DFT results

| compound | space group | system | method | remark | result |
|---|---|---|---|---|---|
| Br2ClInSr | P21/m | (010) facet, thickness t = 11.8 Å | DFT-PBEsol | - | E_vac − E_CBM 2.45 eV |
| Mo2N4NbTi | P-6m2 | (11-20) facet, thickness t = 7.1 Å | DFT-HSE06 | doubtful: it includes the strain energy of another functional's geometry | γ_surf 2.75 J m⁻² |
| Sb3ScSe4Te2 | Pm | - | r²SCAN+D3(BJ)-ATM+SOC | doubtful: it includes the strain energy of another functional's geometry | formation energy per atom -0.64 eV/atom |
| CaIrNiP2 | I-4m2 | (100) facet, thickness t = 5.9 Å | DFT-PBEsol | - | E_vac − EF 4.05 eV |